* SnGe₂Si₂ in R3m, #160, (0001)-plane biaxial strain: -2.4%: DFT (PBE) atomic volume 24 Å^3/atom